| Crystal | Space group | Case | Method | Remark | Result |
|---|---|---|---|---|---|
| interstitial O in amorphous In-Zn oxide (In:Zn = 5:1) | - | at a site where it rests at charge 0 as a peroxide ion, with O bonded to In at 2.12 Å, In at 2.19 Å, and O bonded to In at 2.18 Å, In at 2.42 Å | HSE06 | a learned potential made the glass; not checked against measurements, and a related check on crystals missed; a single hole may be bound too weakly; one site in one model | effective Hubbard correlation energy U of the defect -1.21 eV |
| indium gallium oxide (amorphous, 1 In per 5 Ga) | - | O atom (bonded to 3 Ga; 2.46 Å from the defect) at interstitial H (charge -1; as a hydroxyl; nearest metals Ga at 2.4 Å, Ga at 2.5 Å, Ga at 2.5 Å, Ga at 2.7 Å and Ga at 2.8 Å) | HSE06 on r2SCAN geometries | such values missed their lab check; a learned potential made the glass; metals trap two of the electrons, and in HSE06 such forms are almost never as stable as charge +1 | C_Q(¹⁷O) 4.19 MHz |
| reaction I2* → 2 I* on Si-terminated MnP-type RhSi(011) (axes b < a < c) precovered with 8.8 Cl per nm² | - | 1.58 nm² cell | harmonic transition-state theory on r2SCAN+rVV10//rev-vdW-DF2 | the same calculation in rev-vdW-DF2 missed its lab check on clean surfaces' barriers; the saddle has no imaginary mode on a rigid slab | lg(k_fwd/s⁻¹) at 200 °C 6.1; lg(k_fwd/s⁻¹) at 300 °C 7.2; lg(k_fwd/s⁻¹) at 400 °C 7.9; 300 °C reverse rate constant per site at unit coverages, log10(k/s⁻¹) -4.8 |
| Si0.5Ge0.5(100)-(2×1), with one H on each dimer atom | - | one impact of a neutral 25 eV Ar atom, incident along the normal, on a line that passes 0.67 Å from H 1.4 Å above the top and 1.18 Å from Ge at the top, slab at 0 K | RPBE on r2SCAN geometries | not checked against measurements; a longer run might end differently; one trajectory, not a mean | ΔE_lasting = E(relaxed slab with Ar) + E(whatever left it, at rest) − E(untouched slab) − E(free Ar) 9.30 eV |
| bixbyite La2O3 | - | Al replacing La, on the 24d site with 6 O neighbours at a mean 2.45 Å | DD-RSH-CAM | the carriers may be the host's own; r2SCAN misplaces the host's 4f levels; the host's gap may be too wide | (0/-) thermodynamic transition level above the valence band edge 5.27 eV; (0/-) thermodynamic transition level below the conduction band edge 0.95 eV |
| gas-phase dissociative electron attachment e⁻ + LaCl2(OtBu) → LaCl2⁻ + OtBu | - | - | PBE0-D3(BJ)//ωB97X-D3(BJ) | not checked against measurements | thermodynamic threshold (T = 0 K) 3.79 eV |
| WBr5(g) + 5/4 N2H4(g) → W(s) + 5/4 N2(g) + 5 HBr(g) | - | - | ωB97M(2) with measured sublimation enthalpies | the same calculation in ωB97M-V missed its lab check | reaction enthalpy ΔH at T = 298 K -0.50 eV |
| hydroxylated (001) face of anatase-phase TiO2 bearing 4.7 terminal OH groups per square nanometer | - | C atom (in C2H4O; bonded to H, O and C, and to O of the surface) of reacted MeCHO (turned into C2H5O2 (with OH from the slab, on Ti)), coverage 0.78 per nm² | r2SCAN ΔSCF on r2SCAN+rVV10 geometries | not checked against measurements; the real surface's full reconstruction is left out; other products may be lower | core-level C 1s binding-energy shift (relative to C bonded to H, O and C in gaseous MeCHO) -0.93 eV; initial-state part of the C 1s shift (relative to C bonded to H, O and C in gaseous MeCHO) 1.08 eV; final-state (screening) part of the C 1s shift (relative to C bonded to H, O and C in gaseous MeCHO) -2.01 eV |
| a-Ga2O3 | - | Ga atom (bonded to 6 O; 3.11 Å from the defect) at interstitial H (charge -1; as a hydroxyl; nearest metals Ga at 2.5 Å, Ga at 2.5 Å, Ga at 2.8 Å, Ga at 2.9 Å and Ga at 3.1 Å) | r2SCAN | such values missed their lab check; a learned potential made the glass; metals trap two of the electrons | ⁷¹Ga quadrupole coupling constant (C_Q) 19.2 MHz; asymmetry parameter η of the electric field gradient tensor 0.68 |
| ZrSiO4 | I41/amd | P on Si's site, charge -1 | r2SCAN | such values missed their lab check, which had only other elements | initial-state Zr 3d core-level shift ΔE_B with respect to the perfect crystal for the atom at 2.9 Å from the defect centre -0.18 eV; initial-state Zr 3d core-level shift ΔE_B with respect to the perfect crystal for the atom at 3.2 Å from the defect centre -0.74 eV; initial-state Zr 3d core-level shift ΔE_B with respect to the perfect crystal for the atom at 3.4 Å from the defect centre -0.21 eV; initial-state Zr 3d core-level shift ΔE_B with respect to the perfect crystal for the atom at 4.1 Å from the defect centre -0.99 eV; initial-state Zr 3d core-level shift ΔE_B with respect to the perfect crystal for the atom at 5.1 Å from the defect centre -0.49 eV |
| Cl-substituted CdTe (F-43m, 6.25% Cl occupancy on the Te site, 9.0×10²⁰ cm⁻³) | - | periodic array of neutral dopants, at the undoped r2SCAN+rVV10 lattice, no spin-orbit coupling | HSE06 on r2SCAN geometries | this method missed its lab check | calculated bandgap shift upon doping, measured between the host-like band edges -0.181 eV |
| gallium zinc oxide (amorphous, 1 Ga per 5 Zn) | - | O atom (bonded to 1 Ga and 3 Zn; 3.73 Å from the defect) at an O vacancy with one H 2.6 Å away (charge -1; as H on metal; the missing O was bonded to 1 Ga and 2 Zn; the metals nearest to the vacant site are Zn at 1.4 Å, Zn at 1.5 Å, Zn at 1.8 Å, Ga at 2.5 Å and Zn at 2.9 Å) | r2SCAN | not checked against measurements; a learned potential made the glass; it may ionize in a larger cell; metals trap two of the electrons, and in HSE06 such forms are almost never as stable as charge +1; without the cell's charged background, about 0.2 eV higher per unit of positive charge; with the core hole its sign may differ | O 1s binding energy shift in the initial-state approximation, relative to the O mean in the pristine film 0.34 eV; change in the atom's initial-state O 1s binding energy on introducing the defect -0.07 eV |
| amorphous In-Zn oxide (In:Zn = 1:2) | - | O atom (bonded to 1 In and 3 Zn; 3.03 Å from the defect) at two interstitial H from a split H2 (charge 0; as one H on metal and a hydroxyl; the metals nearest to either H are Zn at 1.6 Å, Zn at 2.4 Å, Zn at 2.4 Å, Zn at 2.5 Å and In at 2.6 Å) | HSE06 on r2SCAN geometries | such values missed their lab check; a learned potential made the glass | C_Q(¹⁷O) -1.11 MHz |
| near-interface O vacancy complexed with 2 H atoms at a-Al2O3/β-Ga2O3(-201) | - | 3.3 Å into the β-Ga2O3 from interface 1 | HISS | one site in one model; one charge is only metastable; the passivant doesn't stay bonded at the defect; includes a wider rearrangement of the stack; its depth differs with its charge; the same calculation in HSE06 missed its lab check | (+3/+2) CTL referenced to the VBM of β-Ga2O3 -0.08 eV |
| GaN | - | Li–S defect pair (Li_Ga–S_N), charge +1, spin 1, about Cs symmetry, nucleus: Ga with 4 N at 1.93 to 1.94 Å, 1.94 Å from the atom with the most spin, mean of 4 alike | r2SCAN on HSE06 geometries | - | ⁶⁹Ga quadrupole coupling constant 10.3 MHz; net unpaired spin inside the atomic Voronoi polyhedron -0.008 electrons |
| alpha-Al2O3 | R-3c | Ru on Al's site, charge -2, spin 1/2, about C1 symmetry, nucleus: O with 4 Al at 1.79 to 2.09 Å, 4.31 Å from the atom with the most spin | r2SCAN on HSE06 geometries | this charge is never the stable one; in a test radical the isotropic part was over 25% off the all-electron value | ¹⁷O isotropic hyperfine coupling constant -6.79 MHz; anisotropic ¹⁷O hyperfine coupling constant b (A∥ = a + 2b) -0.46 MHz |
| bixbyite (Ia-3) Y2O3 with a hydroxylated (111) face carrying bridging OH at an areal density of 3.1 nm⁻² | - | C atom (in C2H3O2; bonded to 3 H and C) of reacted acetic acid (split into C2H3O2 (on Y) and H (on O)), coverage 0.52 per nm² | PBEsol ΔSCF on r2SCAN+rVV10 geometries | its lab check passed, but had no case like this; other products may be lower | BE(C 1s) relative to E_vac of the surface prior to adsorption (single-line experimental calibration) 289.90 eV |
| h-BN | P63/mmc | B on N's site next to a vacancy of N, at the measured lattice, charge 0, spin 1/2, about Cs symmetry, nucleus: N with 3 B at 1.39 to 1.44 Å, 2.51 Å from the atom with the most spin | PBEsol on HSE06 geometries | - | ¹⁴N Fermi contact hyperfine constant 0.03 MHz; axial part b of the ¹⁴N hyperfine interaction (A∥ = a_iso + 2b) 2.15 MHz; ¹⁴N quadrupole coupling constant e²qQ/h -1.02 MHz; net unpaired spin inside the atomic Voronoi polyhedron 0.039 electrons |
| gallium zinc oxide (amorphous, 1 Ga per 1 Zn) | - | Ga atom (neighbours O at 1.82, 1.85 and 1.94 Å; H at 1.63 Å; nearest metal Ga at 2.92 Å; 1.63 Å from the defect) at an O vacancy holding two H (charge 0; as two H on metals; the missing O was bonded to 2 Ga and 1 Zn; nearest metals Ga at 1.8 Å, Zn at 2.0 Å, Zn at 3.0 Å, Zn at 3.1 Å and Ga at 3.2 Å) | HSE06 ΔSCF on r2SCAN geometries | not checked against measurements; a learned potential made the glass; includes a lasting rearrangement of the glass | gallium 2p core-level binding energy minus its mean value in the film without defects 0.08 eV |
| bilayer of MoSSe (Se-Mo-S from the bottom) on MoSSe (S-Mo-Se from the bottom) with its upper layer shifted 5/12 of the cell's long diagonal from AbA AbA stacking | - | at -2% biaxial strain, sites lettered from the bottom, anions in capitals, AbA BcB is at 1/3 | r2SCAN+rVV10 | not checked against measurements | ΔE relative to AbA BcB stacking 6.76 meV per unit cell; interlayer distance between facing atomic planes 3.399 angstrom; electrostatic potential step Δφ across the slab (vacuum above minus below) -18.4 mV |
| Ru | #225 | in shear on (111) along [1-10], other stresses relaxed | PBEsol | not checked against measurements; in r2SCAN an instability sets in before the peak | engineering shear strain at peak shear stress 21 % |
| argutite (GeO2) | - | Mn replacing Ge, charge 0, spin 3/2, about D2h symmetry, nucleus: O with 2 Ge at 1.87 to 1.91 Å and 1 Mn at 1.88 Å, 1.88 Å from the atom with the most spin, mean of 4 alike | HSE06 | - | smallest-magnitude principal value of the ¹⁷O hyperfine tensor 0.84 MHz; principal component of A(¹⁷O) with the second-largest magnitude -5.45 MHz; oxygen-17 hyperfine interaction tensor eigenvalue farthest from zero 7.05 MHz; core-polarisation term of the isotropic ¹⁷O HFCC 0.02 MHz |
| hydroxylated wurtzite ZnO(0001) (5.6 bridging OH/nm²) | - | C atom (bonded to 3 H and C; C-C 1.50 Å) of intact adsorbed acetylacetone (enol), coverage 0.92 per nm² | r2SCAN ΔSCF on r2SCAN+rVV10 geometries | not checked against measurements; the slab has an unscreened polarization field; at best metastable, as a reacted form is lower; a bond of the surface opens | C 1s binding energy shift relative to C bonded to 3 H and C in gas-phase Hacac (1.50 Å from its heavy neighbor) -2.44 eV; initial-state part of the C 1s shift (relative to C bonded to 3 H and C in gaseous Hacac, 1.50 Å from its heavy neighbour) -1.10 eV; final-state (screening) part of the C 1s shift (relative to C bonded to 3 H and C in gaseous Hacac, 1.50 Å from its heavy neighbour) -1.34 eV |
| TiSi | #62 | Sb replacing Ti | r2SCAN | not checked against measurements | dissolution energy of Sb with elemental bulk Sb and Ti as reference states 5.39 eV |